First-principles data

hexagonal Tc(0001)/rhombohedral AlF3(0001) interface
functional: r2SCAN+rVV10
minimum distance across the interface d_min: 2.25 angstrom
potential step due to the interface dipole: -2.21 eV

cubic VN(100)/tetragonal Ba2ZrO4(001) interface
functional: r2SCAN+rVV10
remark: this method failed a lab check: work of separation
work of separation: 0.975 J m-2

cubic AlSb(100)/tetragonal FeGa3(001) heterojunction
functional: r2SCAN+rVV10 with HSE06 band edges
VBO (AlSb relative to FeGa3): 0.260 eV
CBO (AlSb relative to FeGa3): 0.893 eV

Mo(110) on ZrO2(210) (polar orthorhombic hafnia structure)
functional: r2SCAN+rVV10 with HSE06 band edges
n-SBH: 1.80 eV

cubic NaF(100)/TiO2(100) (P4_2/mnm) heterojunction
functional: r2SCAN+rVV10 with HSE06 band edges
VBO (NaF relative to TiO2): -0.126 eV
CBO (NaF relative to TiO2): 5.34 eV

face-centered cubic Pt(111)/hexagonal La(0001) interface
functional: r2SCAN+rVV10
work of separation: 4.66 J m-2
minimum distance across the interface d_min: 2.62 angstrom
work function of Pt minus that of La: 2.40 eV

R-3m RbSmO2(0001) on P-3m1 MgCl2(0001)
functional: r2SCAN+rVV10
work of separation: 0.145 J m-2
minimum distance across the interface d_min: 3.57 angstrom
potential step due to the interface dipole: -0.222 eV

ordered Ta0.25Nb0.75Te2 in #187
functional: r2SCAN+rVV10
W_adh with MgO(001) (DFT, r²SCAN+rVV10): 0.39 J m-2